orthorhombic LaFeAl₄ (space group Pmma); SevenNet-l3i5 (machine-learned potential); incompressibility 86 GPa
triclinic SiSn (space group P1); DFT (PBEsol); N(E) within ~0.4 eV of E_F 0.114 states/eV per atom
monoclinic ZrTaSnSe₆ (space group Cm), isolated sheet, 2 layers thick; vdW-DF-C09 (remark: doubtful); E_vac − E_F 5.51 eV
rhombohedral Sb₄Se₃ (space group R3̄m), neutral native Sb interstitial, 28-atom simulation cell, Sb-rich chemical potentials; PET-OMat-S+D3(BJ) (machine-learned potential); formation enthalpy 2.19 eV
hexagonal HfPo (space group P6₃/mmc), (101̄0) surface, film 9.6 angstroms in thickness; HSE06 hybrid DFT (remark: doubtful: it includes the strain energy of another functional's geometry); surface energy 0.47 J/m2
trigonal BaTlO₆I (space group P312), neutral native Tl interstitial, calculated in a cell of 27 atoms; r2SCAN+D3(BJ)-ATM; net spin magnetic moment per cell 1 Bohr magnetons; largest local magnetic moment (spin contribution) 0.197 Bohr magnetons
Hg8SeTe7 (space group P-42m), Sb substituting for Te (site 2 of 4), 1 in 14; HSE06 hybrid DFT; energy of substitution 1.19 eV
rhombohedral CaAuAl₄Ge₂ (space group R3̄m), In incorporated on the Al sublattice (next to 1 Au and 3 Ge), 1 of 16 replaced; DFT (PBEsol); N(E) within ~0.4 eV of E_F 0.204 states/eV per atom